[rev-vdW-DF2] Y-124 (Y-124): C33 = 186 GPa, C44 = 15.5 GPa, C66 = 54.3 GPa
[r2SCAN+D3, Reuss's bound, as under hydrostatic pressure] alpha-beryllium hydride (space group Ibam, No. 72): bulk elastic modulus = 28 GPa
[r2SCAN+D3] tetragonal dimanganese boride: enthalpy of formation = -0.31 eV per atom; vs measured: formation enthalpy = -91.6 kJ/mol (tetragonal, 298 K)
[SCAN] 1T-tin diselenide (space group P-3m1, No. 164): enthalpy of formation = -0.35 eV per atom; vs measured: formation enthalpy = -125 kJ/mol, or -0.432 eV/atom (298 K)